We ran PBEsol on a 2-atom Al cluster on TiN(111), with a full layer of O in the places of the next N (unreacted with the surface) (remark: the same calculation in r2SCAN+rVV10 missed its lab check; an idealized termination) and found that its energy of the heaped or upright form less the flat-lying form is 1.30 eV.
When a surface Ru atom (bonded to H and 9 Ru; level with the adsorbate-free surface's top heavy atom; one of 3 alike) beside the adsorbed product of the step H2O → OH* + H* (H2O dissociates at a bond to H) on clean Ru(0001) (coverage 0.99 per nm²) is calculated with PBEsol ΔSCF on r²SCAN+rVV10 geometries (remark: the product may have lower forms), the core-level Ru 3d5/2 binding energy (from the Fermi level, calibrated to one measured line) is 279.72 eV and the core-level Ru 3d5/2 binding-energy shift (relative to the substrate's own line) is -0.27 eV.